{"compound": "Si(111), with one H on each top Si atom", "system": "etch step (*Si)GeH(OH)2 → *Si(OH) + GeH(OH)(g) (GeH(OH) leaving), 1.15 nm² cell", "method": "r²SCAN+rVV10", "change in outward dipole moment per cell from the initial surface to the transition state [e Å]": -0.05, "q_Hirshfeld(reacting Si, TS) [e]": 0.07, "q_Hirshfeld(reacting Ge, TS) [e]": 0.35, "q_Hirshfeld(reacting O, TS) [e]": -0.24, "post-reaction outward dipole of the simulation cell minus that of the pre-reaction surface (any gas-phase product excluded) [e Å]": 0.07}